Computed values

monolayer Sb2Te3 on Ti2CCl2
functional: r²SCAN+rVV10 with HSE06 band edges
remark: this method failed a lab check: a barrier's change between two contacts, against spectra
Schottky barrier Φn: 0.261 eV
Schottky barrier Φp: 0.473 eV

P6422 TaSi2(10-10) contact to F-43m ZnS(110)
functional: r²SCAN+rVV10 with HSE06 band edges
remark: this method failed a lab check: a barrier's change between two metals on one substrate
Schottky barrier Φn: 1.41 eV
Schottky barrier Φp: 1.99 eV

Pm-3m PrCd(100) contact to Fm-3m LiF(100)
functional: r²SCAN+rVV10 with HSE06 band edges
remark: this method failed a lab check: a barrier's change between two metals on one substrate; 4f levels left out
Schottky barrier Φn: 3.56 eV
Schottky barrier Φp: 8.29 eV

single-layer Sb2Te3/ZrSiSe interface
functional: r²SCAN+rVV10 with HSE06 band edges
remark: this method failed a lab check: a barrier's change between two contacts, against spectra
Schottky barrier Φn: 0.322 eV
Schottky barrier Φp: 0.412 eV

Rh on InAs(001)
functional: r²SCAN with HSE06 band edges
remark: this method failed a lab check: a barrier's change between two contacts on one III–V crystal; this method failed a lab check: a barrier's change between two nitrides or other such compounds on Si or Ge
Schottky barrier Φn: -0.303 eV
Schottky barrier Φp: 0.552 eV

Fm-3m CoSi2(111) contact to F-43m ZnS(111)A, lattice match 2
functional: r²SCAN+rVV10 with HSE06 band edges
remark: this method failed a lab check: a barrier's change between two metals on one substrate
Schottky barrier Φn: 1.60 eV
Schottky barrier Φp: 1.80 eV

Fm-3m Au(111) on Pm-3m CsBr(110)
functional: r²SCAN+rVV10 with HSE06 band edges
remark: this method failed a lab check: a barrier's change between two metals on one substrate
Schottky barrier Φn: 3.40 eV
Schottky barrier Φp: 2.16 eV

Fm-3m Co(100) contact to Fm-3m HgF2(100)
functional: r²SCAN+rVV10 with HSE06 band edges
remark: this method failed a lab check: a barrier's change between two metals on one substrate
Schottky barrier Φn: 0.274 eV
Schottky barrier Φp: 2.21 eV

P-3m1 SiTe2(0001) on P-3m1 MgBr2(0001)
functional: r²SCAN+rVV10 with HSE06 band edges
remark: this method failed a lab check: a barrier's change between two metals on one substrate
Schottky barrier Φn: 2.66 eV
Schottky barrier Φp: 2.80 eV

thortveitite-structured Y2Si2O7(110)/Rh(001) interface
functional: r²SCAN+rVV10 with HSE06 band edges
Schottky barrier Φn: 2.86 eV

I4/mmm In(101) contact to P42/mnm TiO2(110)
functional: r²SCAN+rVV10 with HSE06 band edges
remark: this method failed a lab check: a barrier's change between two metals on one substrate
Schottky barrier Φn: 0.419 eV
Schottky barrier Φp: 2.96 eV

Pm-3m Pd3Sn(100) contact to F-43m ZrCoBi(100)
functional: r²SCAN+rVV10 with HSE06 band edges
remark: this method failed a lab check: a barrier's change between two metals on one substrate
Schottky barrier Φn: 0.537 eV
Schottky barrier Φp: 0.759 eV

P-6m2 NbN(10-11) contact to Fm-3m Li2Se(111), lattice match 4
functional: r²SCAN+rVV10 with HSE06 band edges
remark: this method failed a lab check: a barrier's change between two metals on one substrate
Schottky barrier Φn: 0.281 eV
Schottky barrier Φp: 3.40 eV

Fm-3m TiN(100) contact to P63/mmc Li3As(0001)
functional: r²SCAN+rVV10 with HSE06 band edges
remark: this method failed a lab check: a barrier's change between two metals on one substrate
Schottky barrier Φn: 0.0244 eV
Schottky barrier Φp: 1.06 eV

Sr-terminated orthorhombic perovskite-structured SrHfO3(101)/Ti(0001) interface
functional: r²SCAN+rVV10 with HSE06 band edges
Schottky barrier Φn: 1.27 eV

P21/m HfTe3(001) contact to I4/mmm PbF4(001)
functional: r²SCAN+rVV10 with HSE06 band edges
remark: this method failed a lab check: a barrier's change between two metals on one substrate
Schottky barrier Φn: -0.00273 eV
Schottky barrier Φp: 3.76 eV

Pbcn V2C(010) contact to P63mc AlN(10-10)
functional: r²SCAN+rVV10 with HSE06 band edges
remark: this method failed a lab check: a barrier's change between two metals on one substrate
Schottky barrier Φn: 2.06 eV
Schottky barrier Φp: 3.58 eV

Pnnm CuSe2(010) contact to P63/mmc K3Sb(10-11)
functional: r²SCAN+rVV10 with HSE06 band edges
remark: this method failed a lab check: a barrier's change between two metals on one substrate
Schottky barrier Φn: 0.574 eV
Schottky barrier Φp: 0.295 eV

Fm-3m Au(111) contact to P-3c1 Mg4Ta2O9(0001)
functional: r²SCAN+rVV10 with HSE06 band edges
remark: this method failed a lab check: a barrier's change between two metals on one substrate
Schottky barrier Φn: 3.52 eV
Schottky barrier Φp: 2.36 eV

PtGe on Si(111)
functional: r²SCAN with HSE06 band edges
Schottky barrier Φn: 0.656 eV
Schottky barrier Φp: 0.463 eV

Si(001) covered by Er3Si5
functional: r²SCAN with HSE06 band edges
remark: 4f levels left out
Schottky barrier Φn: 0.174 eV
Schottky barrier Φp: 0.945 eV

I4/mmm In(101) contact to I4/mmm SnF4(001)
functional: r²SCAN+rVV10 with HSE06 band edges
remark: this method failed a lab check: a barrier's change between two metals on one substrate
Schottky barrier Φn: 0.0416 eV
Schottky barrier Φp: 5.50 eV

ZnS(110) covered by Mo
functional: r²SCAN with HSE06 band edges
remark: this method failed a lab check: a barrier's change between two contacts on one III–V crystal; this method failed a lab check: a barrier's change between two nitrides or other such compounds on Si or Ge
Schottky barrier Φn: 1.44 eV
Schottky barrier Φp: 1.92 eV

Pm-3m YB6(110) contact to Pnma SrHfO3(001)
functional: r²SCAN+rVV10 with HSE06 band edges
remark: this method failed a lab check: a barrier's change between two metals on one substrate
Schottky barrier Φn: 2.36 eV
Schottky barrier Φp: 3.38 eV